Computed values

compound, system, theory, remark, formation energy (charge -1) [eV]
F on O's site in amorphous InGaZnO4 of low density (5.24 g/cm³), "at an O site originally bonded to Ga at 1.87 Å, In at 2.11 Å, In at 2.15 Å, Fermi level at the conduction band minimum, against ½F2 and ½O2", HSE, a learned potential made the glass; not checked against measurements; one site in one model; in a larger cell the conduction band may take its electrons, 0.88
substitutional N at the O site in a-InGaZnO with In:Ga:Zn = 2:3:1, "at an O site with original bond lengths of 1.85 and 2.02 Å (Ga–O) and 2.09 Å (In–O), E_F at the CBM, relative to ½N₂ and ½O₂", r²SCAN, "a learned potential made the glass; not checked against measurements, and a related check on crystals missed; one site in one model; includes a lasting rearrangement of the glass", 4.12